Q: What does hybrid DFT (HSE06) give for Hf2MnO3 in P-62c?
A: The formation energy is -2.3 eV/atom.